wurtzite GaN (P63mc), Fe on Ga's site next to interstitial Li, charge 0, spin 2, about Cs symmetry, nucleus: Ga with 4 N at 1.92 to 1.95 Å, 3.01 Å from the atom with the most spin by PBEsol on HSE06 geometries → CQ(⁶⁹Ga) -6.15 MHz, Voronoi atomic spin population ρ 0.011 electrons
beta-gallium oxide, nearest-neighbor Be_Ga–V_O pair, charge 0, spin 1/2, on the Ga site with 4 O at a mean 1.84 Å and the O site with 3 Ga at a mean 1.91 Å, about Cs symmetry, nucleus: Ga with 5 O at 1.93 to 2.07 Å, with the most spin, mean of 2 alike by PBEsol on HSE06 geometries (remark: this charge is never the stable one) → CQ(⁶⁹Ga) 27.1 MHz, Voronoi atomic spin population ρ 0.185 electrons